Computed values

[PBEsol, with HSE06's band energies] 2H-molybdenum diselenide, carriers: electrons: share of electron resistivity from LA and TA phonon scattering (nearest 5%) = 15 %, m*_DOS (electrons, HSE06 bands) = 2.53 mₑ